Simulation summary

Formula; Symmetry; Case; Method; Result
C2 Ca1 Mn2; Fddd; FM spin arrangement; v2-sregTM; total magnetic moment per atom 0.38 μB/atom
Fe5 Ni2 Pd1 Pt2; P4/mmm; -; GGA-PBEsol; "DOS within ~0.2 eV of E_F 0.717 states/eV per atom; spin polarization around the Fermi energy -48.95 %; maximum local spin moment 2.766 μB"
Bi1 Ho1 Ni1; F-43m; -; GGA-PBEsol; V/N 21.8 Å^3/atom
ordered InSe1.25S0.75; Cm; Cm-type order, 33% pairs of dissimilar atoms; MACE-MPA-0+D3(BJ) (machine-learned potential); formation energy -0.43 eV atom⁻¹